compound  symmetry  observed  theory  result
TiZr3Hf5  P63/mcm  -  r²SCAN  G 62 GPa; Young's modulus 156 GPa
hexagonal Si3N4 (10-10)/cubic AlAs (110) junction  -  -  r2SCAN+rVV10  work of separation (WoS) 1.76 J/m^2; d_min (film–substrate) 1.85 Å; dipole potential step across the interface 1.75 eV
Ti5Hf3C4  R3m  -  r²SCAN  bulk elastic modulus 146 GPa
Ge–Si heterointerface, pseudomorphic on Si0.625Ge0.375(001)  -  the interface of Ge with Si: valence band offset = 0.17 eV (in size, strained Si on Ge(001), calculated deformation potentials used, core-level photoemission); the interface of Ge with Si (amorphous): conduction band offset = 0.5 eV (Si's edge is the higher, film, a-Si/a-Ge, from optical gaps and measured zero valence offset)  HSE06 + spin-orbit coupling  barrier height for electrons going from the first layer to the second layer -0.628 eV; barrier height for holes going from the first layer to the second layer 0.854 eV; theoretical energy gap of the first layer 0.649 eV; theoretical energy gap of the second layer 0.875 eV
cubic KMgF3 (100)/tetragonal Pb2ZrTiO6 (110) [perovskite (100)] interface  -  -  r2SCAN+rVV10 with HSE06 band edges  barrier height for holes going from the film to the substrate -3.75 eV
rhombohedral CrCl3 (0001)/monoclinic NiPS3 (001) interface  -  -  r2SCAN+rVV10 with HSE06 band edges  barrier height for holes going from the film to the substrate -1.49 eV; barrier height for electrons going from the substrate to the film -0.571 eV
P42/mnm MgF2(110) on P42/mnm MgH2(110)  -  -  r2SCAN+rVV10 with HSE06 band edges  barrier height for holes going from the film to the substrate -3.95 eV; barrier height for electrons going from the substrate to the film 0.801 eV
ScTi14Re5OsB18  Amm2  -  r²SCAN  bulk elastic modulus 254 GPa
Ga/SiGe (100) contact  -  -  r²SCAN  interface energy E_int 0.692 J/m^2
In0.1875Ga0.8125Sb–AlSb heterointerface, pseudomorphic on GaSb(001)  -  -  HSE06 + spin-orbit coupling  barrier height for electrons going from the first layer to the second layer 0.520 eV; barrier height for holes going from the first layer to the second layer 0.511 eV; theoretical energy gap of the first layer 0.425 eV
I-4 ZnIn2Se4(100) on F-43m ZnSe(100), fit 2  -  -  r2SCAN+rVV10  work of separation (WoS) 1.59 J/m^2; d_min (film–substrate) 2.38 Å; dipole potential step across the interface -0.598 eV
monolayer WS2 stacked on monolayer MoTe2  -  -  r2SCAN+rVV10 with HSE06 band edges  barrier height for electrons going from the bottom layer to the top layer -0.0616 eV